Computed values

Compound & System & Method & Remark & Transition level above valence band of amorphous Y2O3 (+2/0) [eV] & Transition level below conduction band of amorphous Y2O3 (+2/0) [eV] & Transition level above valence band of amorphous SiO2 (+2/0) [eV] & Transition level below conduction band of amorphous SiO2 (+2/0) [eV] \\
\hline
near-interfacial V_O in an amorphous Y$_{2}$O$_{3}$/SiO$_{2}$ bilayer, both layers amorphous & site in the amorphous SiO$_{2}$ film, 0.2 Å off interface 1, bonds to 2 silicon and 1 yttrium & HSE06 & one site in one model; not converged with the cell's size; this method missed its lab check & 1.36 & 3.79 & 2.78 & 4.70 \\